Calculated properties

With SevenNet-l3i5 (machine-learned potential), we obtain for CoRuY2 (Fm-3m, #225) a softest optical mode frequency at q = 0 (negative if unstable) of 124.1 1/cm.
With rVV10, we obtain for HfZrS2Te2 (Cm) a softest optical mode frequency at q = 0 (negative if unstable) of 59.50 1/cm.
With DFT-PBEsol, we obtain for W4Mo4Cr (Fmmm) a softest optical mode frequency at q = 0 (negative if unstable) of 127.1 1/cm.
Calculations on Ti3Pt2NiSi3 (P3m1) with DFT-PBEsol yield a softest optical mode frequency at q = 0 (negative if unstable) of 83.10 1/cm.